Calculated properties

With DFT (r2SCAN), we obtain for marcasite-type nickel diarsenide a λ$_{ep}$ of 0.23, a share of the total EPC constant due to the three lowest-frequency phonon branches of 31 %, a superconducting transition temperature of 0.00 K, a T$_{c}$^aniso of 0.00 K, a phonon-enhanced Sommerfeld coefficient of 3.7 mJ/(K² mol of formula units) and a total DOS at the Fermi level (both spins) of 0.43 per eV per atom.